DFT results

| Crystal | Space group | Case | Method | Calculated band gap [eV] | experimental value |
|---|---|---|---|---|---|
| (11-20) Al1 As3 Ga1 In1 surface | P3m1, no. 156 | slab thickness = 4.1 Å | HSEsol | 2.31 | - |
| SnGeO4 | Cmmm | (100) surface, 9.7 Å film | HSE06@PBE | 2.14 | - |
| Li$_{2}$O (lithium oxide) | Fm-3m, no. 225 | (111)-oriented surface, slab thickness = 15.9 Å | DFT (r2SCAN) | 3.44 | bulk Li2O (Fm-3m): band gap = 8.0 eV (single crystal) |
| (100) Ge1 Si5 surface | Imm2, no. 44 | hydrogen-terminated film, 7.7 Å thick | GLLB-SC | 1.90 | - |